First-principles data

* a-SiO₂ with an OH site density of 4.1 sites/nm², reaction MoF6 → MoF5* + F* at a full inhibitor layer of trimethoxy(propyl)silane (bound by Si(nPr)(OMe)3 + H* → SiC5H13O2* + CH4O; 2.8 per nm²), 1.45 nm² cell: r2SCAN+rVV10 (remark: an inhibitor lifts off the surface, over an unknown barrier; an unconfirmed saddle; includes a rearrangement of the surface; one patch of a glass that a learned potential made; the slab has a lower form) Bader charge of the reacting O atom at the transition state -1.58 e, Bader charge of the reacting Si atom at the transition state 3.34 e, Bader charge of the reacting Mo atom at the transition state 3.18 e, Bader charge of the reacting F atom at the transition state -0.67 e